First-principles data

GaAlIn2B2N6 in P1, at 1.5 GPa
functional: r²SCAN
distance from Al to its farthest first-shell neighbor: 1.955 Å
ΔV/V: -0.943 %

In2Al2N3As in Pm, -3% biaxial strain in the (001) plane
functional: r²SCAN
distance from Al to its farthest first-shell neighbor: 1.984 Å
out-of-plane strain normal to (001): 2.495 %

Rh6AlHf2Sc3 in Immm
functional: r²SCAN
distance from Al to its farthest first-shell neighbor: 2.773 Å

AlSc2N3 in Immm
functional: HSE
distance from Al to its farthest first-shell neighbor: 2.216 Å

Al3ScN4 in Amm2, at 10 GPa
functional: r²SCAN
distance from Al to its farthest first-shell neighbor: 1.932 Å
ΔV/V: -4.712 %

Ag2Cu3Al2 in C2/m, -1% uniaxial strain along [001]
functional: r²SCAN
distance from Al to its farthest first-shell neighbor: 2.987 Å
average transverse strain: 0.465 %

AlCo3W2 in Cmmm, (001) biaxial strain, ε = -2.4%
functional: r²SCAN
distance from Al to its farthest first-shell neighbor: 2.763 Å
out-of-plane strain normal to (001): 2.139 %

Al3InN4 in Amm2, -0.8% [100] uniaxial strain
functional: r²SCAN
distance from Al to its farthest first-shell neighbor: 1.977 Å
average transverse strain: 0.200 %

Al2GaScN4 in Pmm2, (001) biaxial strain, ε = +1.5%
functional: r²SCAN
distance from Al to its farthest first-shell neighbor: 1.922 Å
out-of-plane strain normal to (001): -1.912 %

Al2Ag2Se3Te in C2, (001) biaxial strain, ε = -3%
functional: r²SCAN
distance from Al to its farthest first-shell neighbor: 2.605 Å
out-of-plane strain normal to (001): 3.330 %

Hf2ZrGa3Al6 in Fmmm, +0.8% biaxial strain in the (001) plane
functional: r²SCAN
distance from Al to its farthest first-shell neighbor: 3.005 Å
out-of-plane strain normal to (001): -0.153 %

AlV5 in Cmmm, at 10 GPa
functional: r²SCAN
distance from Al to its farthest first-shell neighbor: 2.999 Å
ΔV/V: -4.974 %

Al4GeHfO10 in Amm2, at 10 GPa
functional: HSE
distance from Al to its farthest first-shell neighbor: 2.123 Å
ΔV/V: -4.509 %

Al2GaAs2Sb in Imm2, (010) biaxial strain, ε = +2.4%
functional: r²SCAN
distance from Al to its farthest first-shell neighbor: 2.678 Å
out-of-plane strain normal to (010): -1.204 %

Al3GaAs3Sb in Cm, (100) biaxial strain, ε = -1%
functional: HSE
distance from Al to its farthest first-shell neighbor: 2.642 Å
out-of-plane strain normal to (100): 0.493 %

Al3CuRu2 in Cmmm
functional: r²SCAN
distance from Al to its farthest first-shell neighbor: 3.050 Å

AlGaIn2P4 in Pm, -3% [010] uniaxial strain
functional: HSE
distance from Al to its farthest first-shell neighbor: 2.433 Å
average transverse strain: 0.748 %

AlScN2 in C2/m, +1.5% biaxial strain in the (100) plane
functional: r²SCAN
distance from Al to its farthest first-shell neighbor: 2.233 Å
out-of-plane strain normal to (100): -0.501 %

AlLaTe2 in Pm, -1.2% [001] uniaxial strain
functional: HSE
distance from Al to its farthest first-shell neighbor: 2.829 Å
average transverse strain: 0.304 %

Al2BP3 in Imm2, (001) biaxial strain, ε = +1.5%
functional: GGA-PBEsol
distance from Al to its farthest first-shell neighbor: 2.379 Å
out-of-plane strain normal to (001): -1.225 %

AlInAsSb in Pmm2, at 1 GPa
functional: r²SCAN
distance from Al to its farthest first-shell neighbor: 2.641 Å
ΔV/V: -1.678 %

Al2BAs3 in Imm2, -0.5% biaxial strain in the (100) plane
functional: GGA-PBEsol
distance from Al to its farthest first-shell neighbor: 2.451 Å
out-of-plane strain normal to (100): 0.272 %

GaAlZn2Ag2Te6 in P1, at 6 GPa
functional: HSE
distance from Al to its farthest first-shell neighbor: 2.602 Å
ΔV/V: -9.839 %

Al2NP in Pmc2_1, at 12 GPa
functional: r²SCAN
distance from Al to its farthest first-shell neighbor: 1.921 Å
ΔV/V: -7.415 %